Calculated properties

Compound; Symmetry; System; Method; Remark; Result
ZnZr3N; Cmcm, #63; neutral V_Zr (14-fold site), 30-atom cell; HSE; -; mean density of states in a window of roughly ±0.4 eV centred on EF 0.518 states/eV per atom
AuZr2C; P21/m, #11; -; vdW-DF3-opt1; -; mean density of states in a window of roughly ±0.4 eV centred on EF 0.617 states/eV per atom
TiAuAl2; P4/mmm; Zr substituting for Ti, 8.33% Zr; HSE; -; mean density of states in a window of roughly ±0.4 eV centred on EF 0.371 states/eV per atom
ZnC; P63/mmc, #194; Ga_Zn, 6.25% Ga; HISS; -; mean density of states in a window of roughly ±0.4 eV centred on EF 0.111 states/eV per atom
Co3Nb4; P6/mmm, #191; -; GGA-PBEsol; -; "mean density of states in a window of roughly ±0.4 eV centred on EF 1.086 states/eV per atom; Hill shear modulus 115.0 GPa; Hill-averaged Young's modulus 294.9 GPa; C11 415.7 GPa; C12 136.2 GPa; C13 124.0 GPa"
Co2ZrBSi; I4mm, #107; Ga_B, 1 in 5; r²SCAN; -; mean density of states in a window of roughly ±0.4 eV centred on EF 0.481 states/eV per atom
OsBaO3; Pm-3m, #221; neutral V_Os, 35-atom cell; r²SCAN; -; "mean density of states in a window of roughly ±0.4 eV centred on EF 0.311 states/eV per atom; electron spin polarization in an energy window around EF 21.85 %; total spin moment ms of the cell 13.96 μB; max. atomic spin moment ms 1.117 μB"
VTa8; I4/mmm, #139; -; HISS; -; mean density of states in a window of roughly ±0.4 eV centred on EF 1.116 states/eV per atom
Y8As4PSe3; R-3m, #166; neutral V_Y (next to 3 As, 1 P and 2 Se), 32-atom cell; HISS; -; mean density of states in a window of roughly ±0.4 eV centred on EF 0.162 states/eV per atom
Al4Ca; Fmmm, #69; -; optB88-vdW; -; mean density of states in a window of roughly ±0.4 eV centred on EF 0.354 states/eV per atom
Ca3La5Se8; R-3m; -; LDA; -; mean density of states in a window of roughly ±0.4 eV centred on EF 0.518 states/eV per atom
rock-salt CdO; -; Cu_Cd, 1 in 16; r²SCAN; -; "mean density of states in a window of roughly ±0.4 eV centred on EF 0.094 states/eV per atom; electron spin polarization in an energy window around EF -9.53 %; total spin moment ms of the cell 1.016 μB; max. atomic spin moment ms 0.652 μB"
Bi4Sn2In5; P2/m, #10; neutral V_Sn, 33-atom cell; GGA-PBEsol; doubtful; mean density of states in a window of roughly ±0.4 eV centred on EF 0.493 states/eV per atom
Sn5Cu4Au2Pd; P3m1, #156; neutral Sn_Cu (site 1 of 4), 36-atom cell; GGA-PBEsol; -; mean density of states in a window of roughly ±0.4 eV centred on EF 0.402 states/eV per atom
ZrHf4CN4; I4mm, #107; As_N (site 1 of 4), 1 in 20; r²SCAN+D3(BJ)-ATM; -; mean density of states in a window of roughly ±0.4 eV centred on EF 0.262 states/eV per atom
Pd5NbMg4; P4/mmm, #123; -; rMS-RPBEl; -; mean density of states in a window of roughly ±0.4 eV centred on EF 0.396 states/eV per atom